Calculated properties

GaZrO₄ [P1̄] by r2SCAN meta-GGA → density 5.25 g/cm³, energy above competing phases 82 meV/atom, cohesive energy 5.98 eV/atom
Ge₃As₆S [C2/m] by r2SCAN+rVV10 → density 4.71 g/cm³, energy above competing phases 15 meV/atom, cohesive energy 3.46 eV/atom